Calculations on the (101) surface of Ca4PtAu (P4/mmm) (16.2 Å film) with r²SCAN yield a work function of 2.68 eV.
With r²SCAN, we obtain for PdAgSn4 (P4/mmm, tetragonal) (remark: doubtful) a density of states within about 0.4 eV of the Fermi level of 0.445 states/eV per atom.